peroxide defect formed by hole self-trapping (charge state +2) in a-InGaZnO4, on atoms within a few angstroms of one oxygen site at the valence band top, originally bonded to zinc at 1.87 and 1.90 Å and indium at 2.06 Å
functional: HISS
remark: a learned potential made the glass; not checked against measurements, and a related check on crystals missed; one site in one model
E_CBM - E(0/2+): 2.38 eV
E(0/2+) - E_VBM: 1.07 eV